Compound  Symmetry  System  Theory  Static dielectric constant  experiment
cubic BaF2 (barium difluoride)  Fm-3m, no. 225  in the unit cell of SrF2  PBE  5.6  unstrained BaF2 (cubic, Fm-3m): static permittivity 7.33 (at 2 MHz)
LuInGa2O6  P-3m1  on the lattice of ScInGa2O6  PBEsol  14.4  -
wurtzite magnesium monoxide  P6_3mc, no. 186  -  PBE  6.1  MgO (phase not stated): static permittivity 9.8 (single crystal, 80 K, at 8 GHz)
Al5PAs4  R3m  -1% biaxial strain in the (0001) plane  PBEsol  11.2  -